Calculated properties

When Ta5N6 in P63/mcm, #193 is calculated with r2SCAN (remark: without LO-TO splitting), the top optical phonon is 684 cm⁻¹.